First-principles data

Crystal & Symmetry & Case & Method & Result & experiment \\
\hline
Sc3FeS6 & No. 148 & - & DFT-PBEsol & bulk modulus 81 GPa & - \\
LuTaN2O & P4mm & at 10 GPa & DFT-r2SCAN & volume 12.6 Å³ per atom & - \\
BiNbSe4 & No. 52 & - & DFT-PBEsol & density 6.713 g/cm³; mean distance to the nearest neighbour 2.588 Å; lattice constant a 7.424 Å; lattice constant b 14.73 Å; lattice constant c 5.588 Å; mean distance from the Nb site to its 6 nearest neighbours 2.561 Å & - \\
Mn2N & No. 162 & - & DFT-r2SCAN & elastic constant C13 135.6 GPa; elastic constant C33 380.8 GPa; elastic constant C44 125.4 GPa; largest spin moment on one atom 2.512 μB; Poisson's ratio (Hill average) 0.265; longitudinal speed of sound in a polycrystal 7.345 km/s & Mn2N (orthorhombic, Pbcn): ordered moment 1.6 μB (for Mn, 120 K) \\